Computed values

At the DFT-LDA level, SnPt₃SSe₇ (P3m1) shows an electronic DOS in a window of about ±0.4 eV centered on the Fermi energy of 0.190 states/eV per atom.
At the PET-OMat-S (machine-learned potential) level, a (101̄0)-oriented DyAgPb surface (P6₃mc) (t_film = 4.1 Å) shows a surface formation energy of 0.9 J/m^2.
According to rVV10, PoSbBr (P3m1) (remark: doubtful: the gap is so narrow that the bands may be crossed or inverted) has a calculated band gap of 0.1 eV.
At the HLE17 level, Ga-site Ti in gallium monosulfide (R3̄m) (12.5% Ti substitution) shows a net spin magnetic moment per cell of 1 μB and a max. atomic spin moment ms of 0.989 μB.
At the DFT-LDA level, a 2D sheet of HfTaS₂Se₂ (C2/m) (1-layer-thick film) (remark: doubtful) shows a work function φ of 5.3 eV.
According to DFT (r2SCAN), Cr4FeIr4 (Imm2) has a B0 of 322 GPa.
According to DFT (r2SCAN), a (100)-oriented Mg₂Y₂Cu surface (Ibam) (t_film = 6.4 Å) has a work function φ of 2.8 eV.
According to DFT-LDA, a (010)-oriented HfPdSi₂ surface (Pmc2₁) (t_film = 7.0 Å) has a work function φ of 3.1 eV.